Simulation summary

Within DFT-r2SCAN, a Zn atom (with a share of the trapped electrons; neighbours O at 1.91, 2.16 and 2.23 Å; nearest metal Ga at 2.35 Å; 2.37 Å from the defect) at interstitial H (charge -1; as a hydroxyl; nearest metals Ga at 2.2 Å, Zn at 2.4 Å, Zn at 2.5 Å, Ga at 2.5 Å and Zn at 2.6 Å) in amorphous multicomponent oxide with In, Ga and Zn cations in a mole ratio of 1:2:1 (remark: such values missed their lab check; a learned potential made the glass; metals trap two of the electrons, and in HSE06 such forms are almost never as stable as charge +1; includes a lasting rearrangement of the glass) is found to have a QCC C_Q for Zn-67 of -35.2 MHz and an EFG tensor asymmetry of 0.36.

Within HSE06 on r2SCAN geometries, a Zn atom (bonded to 4 O; to 5 O without the defect; 2.55 Å from the defect) at an O vacancy with one H 4.2 Å away (charge -1; as H on metal; the missing O was bonded to 2 In and 1 Zn; the metals nearest to the vacant site are In at 1.6 Å, In at 1.8 Å, Zn at 2.2 Å, Zn at 2.6 Å and In at 3.4 Å) in InGaZnO4 (amorphous, low density, 5.24 g/cm³) (remark: such values missed their lab check; a learned potential made the glass; metals trap two of the electrons, and in HSE06 such forms are almost never as stable as charge +1) is found to have a QCC C_Q for Zn-67 of -22.1 MHz.